Mg on Zr's site next to Ta on Zr's site in monoclinic ZrO2 (space group P21/c) (charge -2, spin 1/2, about C1 symmetry, nucleus: Zr with 7 O at 2.06 to 2.28 Å, 3.45 Å from the atom with the most spin) was studied in PBEsol on HSE06 geometries (remark: not checked against measurements), where its ⁹¹Zr quadrupole coupling constant C_Q equals -22.1 MHz.